Computed values

| formula | system | theory | remark | Ni 2p core-level binding energy shift relative to interstitial Ni in charge state 0 [eV] |
|---|---|---|---|---|
| c-Si | Ni-Se pair (Ni(i)–Se(Si)), charge 0, atom: Ni with 6 Si at 2.26 to 2.43 Å, part of the defect | PBEsol ΔSCF on r2SCAN geometries | such values missed their lab check, which had only other elements; one k-point can split like atoms by about 0.3 eV | 0.00 |